{"formula": "baddeleyite-type hafnium oxide", "case": "substitutional Fe on the Hf site, charge +1, spin 5/2, about C1 symmetry, nucleus: O with 1 Fe at 1.98 Å and 3 Hf at 2.18 to 2.46 Å, 1.98 Å from the atom with the most spin", "xc": "r2SCAN on HSE06 geometries", "¹⁷O quadrupole coupling constant [MHz]": -3.92, "net spin within the atom's Voronoi cell [electrons]": 0.041}
{"formula": "beta-gallium oxide", "sg": "C2/m, No. 12", "case": "substitutional Ni on the Ga site, charge 0, spin 1/2, on the Ga site with 6 O at a mean 2.00 Å, about C1 symmetry, nucleus: O with 3 Ga at 1.85 to 2.03 Å and 1 Ni at 2.12 Å, 2.12 Å from the atom with the most spin", "xc": "r2SCAN on HSE06 geometries", "¹⁷O quadrupole coupling constant [MHz]": -2.46, "net spin within the atom's Voronoi cell [electrons]": 0.080}
{"formula": "InGaZnO4", "sg": "P2/m", "case": "F on O's site next to Li on Zn's site, Ga and Zn ordered in rows, charge +1, spin 1/2, on the O site with 3 In and 1 Zn at a mean 2.12 Å, about Cs symmetry, nucleus: O with 2 Ga at 1.97 Å and 1 Li at 2.13 Å, with the most spin", "xc": "r2SCAN on HSE06 geometries", "¹⁷O quadrupole coupling constant [MHz]": -7.97, "net spin within the atom's Voronoi cell [electrons]": 0.605}
{"formula": "low quartz (silica)", "case": "Ga–C defect pair (Ga_Si–C_O), charge -1, spin 1, about C1 symmetry, nucleus: O with 1 Si at 1.57 Å and 1 Ga at 1.82 Å, 2.97 Å from the atom with the most spin", "xc": "r2SCAN on HSE06 geometries", "¹⁷O quadrupole coupling constant [MHz]": -4.11, "net spin within the atom's Voronoi cell [electrons]": 0.024}